formula; space group; system; method; remark; ¹⁴N A-tensor eigenvalue of smallest magnitude [MHz]; ¹⁴N HFC principal value A_ii (second largest in magnitude) [MHz]; largest-magnitude principal value of the ¹⁴N hyperfine tensor [MHz]; core-polarization contribution to the ¹⁴N isotropic hyperfine coupling constant [MHz]
wurtzite AlN; P63mc; Ge on Al's site next to Sc on Al's site, charge 0, spin 1/2, about C1 symmetry, nucleus: N with 3 Al at 1.88 to 1.91 Å and 1 Ge at 1.93 Å, 1.93 Å from the atom with the most spin; HSE06; this charge is never the stable one; 40.2; 40.4; 50.7; -2.65
wurtzite GaN; P63mc; S on N's site next to a vacancy of N, charge +1, spin 1/2, about C1 symmetry, nucleus: N with 4 Ga at 1.93 to 1.95 Å, 1.93 Å from the atom with the most spin; HSE06; -; 21.6; 21.7; 30.4; -2.56
sinoite (disilicon dinitride oxide); -; Cr_Si defect, charge 0, spin 1, about C1 symmetry, nucleus: N with 2 Si at 1.71 Å and 1 Cr at 1.83 Å, 1.83 Å from the atom with the most spin; HSE06; -; -3.19; -4.74; -6.83; -0.04